Calculated properties

## Lu4B3C4 in P-1
r2SCAN results
nearest neighbours (B–C): 1.46 Å
nearest neighbours (Lu–C): 2.20 Å

## AgAuTa2S4 in P-3m1
r2SCAN results
interband ε2 (0.5 eV): 0.00
interband ε2 (0.75 eV): 2.2
interband ε2 (1 eV): 9.6
interband ε2 (1.25 eV): 11
interband ε2 (1.5 eV): 11
interband ε2 (2 eV): 13

## Mg2Sn3O8 in P63mc
r2SCAN results
gap slope with pressure: 47.2 meV/GPa
calculated gap slope with log volume: -5.72 eV
calculated least direct gap slope with log volume: -5.72 eV
hydrostatic bulk modulus: 121 GPa

## Sc2AgAu3 in P4mm
r2SCAN results
interband ε2 (3 eV): 9.0
interband ε2 (5 eV): 9.0